When Ni(BF4)F (space group C2/c) is calculated with r2SCAN+U, the nearest neighbours (B–F) is 1.40 Å and the nearest neighbours (Ni–F) is 1.90 Å.